{"formula": "threefold-coordinated oxygen vacancy in HfO2 at Δμ(O) = −4 eV", "xc": "VASP (PBEsol, Makov-Payne)", "depth of the first electron [eV]": 1.47, "relaxation energy of the first electron [eV]": 1.08, "binding energy [eV]": 0.000}